With transition-state theory on r2SCAN+rVV10, we obtain for the reaction Mo(CO)6 → MoC6O6(NH2)* (in which the surface's Si-N bond parts, with what it took from the surface in brackets) at a full inhibitor layer of acetic acid (bound by AcOH + NH2* → C2H3O2* + NH3; 4.3 per nm²), less one molecule per cell, on non-crystalline Si₃N₄ with 4.3 surface NH₂ and 4.3 surface NH per square nanometer (supercell area 1.16 nm², p_gas = 10 Pa) (remark: not checked against measurements; its edge-sharing tetrahedra may be unusually reactive; one patch of a glass that a learned potential made; the slab has a lower form; with estimated vibrations) a log10 of the net turnover frequency in s⁻¹ at 150 °C, neglecting competing reactions of -12.4, a log10 of the net turnover frequency in s⁻¹ at 250 °C, neglecting competing reactions of -10.1 and a log10 of the net turnover frequency in s⁻¹ at 350 °C, neglecting competing reactions of -8.5.